DFT results

With PET-MAD-S 1.6 (machine-learned potential), we obtain for Pb4CdSnSe6 (space group P-3m1) a bulk modulus B_0 of 50 GPa.
With GGA-PBEsol, we obtain for cubic Hf3TaCN3 (space group Pm-3m) a bulk modulus B_0 of 298 GPa.
Calculations on tetragonal magnesium indium telluride (space group P-42m) with BLYP yield a bulk modulus B_0 of 20 GPa.
With GGA-PBEsol, we obtain for KLaCs2I6 (space group R3) a bulk modulus B_0 of 9 GPa.
Calculations on BaZn2GeSi (space group I4mm) with HSE yield a bulk modulus B_0 of 60 GPa.
With GGA-PBEsol, we obtain for monoclinic Na3La3S3Te2Se (space group Cm) a bulk modulus B_0 of 35 GPa.
With GGA-PBEsol, we obtain for PdIn2SnBi (space group P3m1) a bulk modulus B_0 of 60 GPa.
With PET-OMAD-S (machine-learned potential), we obtain for orthorhombic Ba3CaS4 (space group Cmmm) a bulk modulus B_0 of 49 GPa.
With MACE-MPA-0+D3(BJ) (machine-learned potential), we obtain for In2Ga5As7 (space group R3m) a bulk modulus B_0 of 65 GPa.
Calculations on Sn2PtSe6 (space group P-31m) with DFT-LDA yield a bulk modulus B_0 of 37 GPa.
With GGA-PBEsol, we obtain for trigonal CsGaAsH (space group P3m1) a bulk modulus B_0 of 34 GPa.
With PET-OMat-S (machine-learned potential), we obtain for TiNbMoGe (space group P4mm) a bulk modulus B_0 of 163 GPa.
With r²SCAN, we obtain for tetragonal In4PAs3 (space group P-4m2) a bulk modulus B_0 of 60 GPa.
Calculations on tetragonal In4As2PSb (space group I-4) with PET-OMAD-S+D3(BJ) (machine-learned potential) yield a bulk modulus B_0 of 57 GPa.
With GGA-PBEsol, we obtain for tetragonal Pd2Cu2InSn (space group I4mm) a bulk modulus B_0 of 128 GPa.
With GGA-PBEsol, we obtain for tetragonal hafnium oxide a bulk modulus B_0 of 207 GPa. As measured, HfO2 (PbCl2 type, Pnma) has a bulk modulus of 340 GPa.
With GGA-PBEsol, we obtain for rhombohedral HfCu3Se3S (space group R3m) a bulk modulus B_0 of 36 GPa.
With GGA-PBEsol, we obtain for tetragonal barium titanium selenide (space group P4mm) a bulk modulus B_0 of 62 GPa.
Calculations on rhombohedral B2PN (space group R3m) with r²SCAN yield a bulk modulus B_0 of 225 GPa.
Calculations on trigonal HgZn5S6 (space group P3m1) with GGA-PBEsol yield a bulk modulus B_0 of 74 GPa.
Calculations on SrCa3TeS3 (space group Amm2) with PET-MAD-S 1.6 (machine-learned potential) yield a bulk modulus B_0 of 51 GPa.
Calculations on triclinic Zn6Se2TeS3 (space group P1) with SevenNet-0+D3(BJ) (machine-learned potential) yield a bulk modulus B_0 of 65 GPa.
Calculations on monoclinic Nb4As3P (space group C2) with GGA-PBEsol yield a bulk modulus B_0 of 184 GPa.
With GGA-PBEsol, we obtain for tetragonal TaNbRu4Rh2 (space group P4/mmm) a bulk modulus B_0 of 297 GPa.
Calculations on LiHgSBr (space group P3m1) with PET-OMat-S (machine-learned potential) yield a bulk modulus B_0 of 31 GPa.
Calculations on chalcopyrite MgSnSb2 with r²SCAN yield a bulk modulus B_0 of 41 GPa.
Calculations on orthorhombic Zr2PdSi2 (space group Immm) with GGA-PBEsol yield a bulk modulus B_0 of 165 GPa.
Calculations on trigonal SrGa2Ge2 (space group P-3m1) with PET-OMat-S (machine-learned potential) (remark: doubtful: the cell is unstable against strain in DFT) yield a bulk modulus B_0 of 43 GPa.
With GGA-PBEsol, we obtain for rhombohedral Y2Pt3Si (space group R-3m) a bulk modulus B_0 of 169 GPa.
Calculations on trigonal Cu2ThSb2 (space group P-3m1) with GGA-PBEsol yield a bulk modulus B_0 of 87 GPa.
With PET-MAD-S 1.6 (machine-learned potential), we obtain for trigonal Ca3Au2 (space group P-3m1) a bulk modulus B_0 of 40 GPa.
With GGA-PBEsol, we obtain for tetragonal W2Nb2Ge3Si5 (space group P4mm) a bulk modulus B_0 of 194 GPa.